{"formula": "BiSeI", "sg": "C2/m, #12", "xc": "r²SCAN", "electronic contribution to the dielectric constant": 8.00}
{"formula": "Li6SrRh2", "sg": "P6/mmm", "xc": "r²SCAN", "V/N [Å3/atom]": 17.6}
{"formula": "Au₂Sn", "sg": "Pnma, #62", "xc": "r²SCAN", "ρ_calc [g/cm³]": 13.28, "energy of cohesion [eV atom⁻¹]": 3.43, "density of states at the Fermi level [per eV per atom]": 0.316}
{"formula": "ZrBeB", "sg": "P6̄m2, #187", "xc": "anisotropic Eliashberg theory in r2SCAN", "anisotropic Eliashberg T_c (r2SCAN) [K]": 0.9}
{"formula": "La₃NbSb₅", "sg": "P6₃/mcm, #193", "xc": "a learned potential, at 300 K with vibrations, on a structure that the potential relaxed and DFT didn't", "V(300 K) from an ML potential including phonons [Å3/atom]": 27.47}
{"formula": "LaTcSi3", "sg": "I4mm", "xc": "PBEsol, at 300 K with vibrations", "vibrationally corrected PBEsol equilibrium volume at 300 K [Å3/atom]": 18.35}
{"formula": "TaNi2", "sg": "I4/mmm", "xc": "r²SCAN", "room-temperature resistivity [uOhm cm]": 18.2}
{"formula": "Ra3BaPt2", "sg": "R3m", "case": "wavelength: 633, thickness: 10", "xc": "r2SCAN, from the optical spectrum", "plasma frequency of the conduction electrons [eV]": 2.55}